Computed values

Q: What does r2SCAN-D4/SMD//B3LYP-D4 give for the aqueous cleavage of the Si-C bond of SiF3-CH2SiH3 (a cluster model of SiC or SiCO) by water (helped by ethylenediamine) (3 further explicit waters, etchant at 1 mol/L, associative path) (remark: this method missed its lab check)?
A: The G(product complex) − G(separated reactants) at 25 °C is -121.8 kJ mol⁻¹.

Task: estimate the ωB97M-V/SMD//B3LYP-D4 result for the Si-Si bond-breaking attack of OH⁻(aq) on the SiH(SiH<sub>3</sub>)<sub>2</sub>-SiH<sub>3</sub> cluster model of silicon (3 further explicit waters, etchant at 1 mol/L, associative path) (remark: this method missed its lab check).
Answer: G(product complex) − G(separated reactants) at 25 °C -52.7 kJ mol⁻¹

Task: estimate the DLPNO-CCSD(T)/CBS//B3LYP-D4 plus ωB97M-V/SMD solvation result for the aqueous cleavage of the Si-H bond of SiH(NH2)2-H (a cluster model of hydrogen-rich nitride or polysilazane) by HF (3 further explicit waters, etchant at 1 mol/L, associative path) (remark: this method missed its lab check).
Answer: G(product complex) − G(separated reactants) at 25 °C -158.1 kJ mol⁻¹

Task: estimate the LC-ωPBE-D3(BJ)/SMD//B3LYP-D4 result for the Hf-O bond of Hf(OH)<sub>3</sub>-OTi(OH)<sub>3</sub> (model cluster of doped or mixed HfO<sub>2</sub>) cleaved in water by H<sub>3</sub>PO<sub>4</sub> (3 further explicit waters, etchant at 1 mol/L, a path on which the metal first binds the new group) (remark: this method missed its lab check; includes the metal's uptake of water; the metal may hold too few waters; forms with a further bridge, which can be much lower, were left out).
Answer: G(product complex) − G(separated reactants) at 25 °C -83.9 kJ mol⁻¹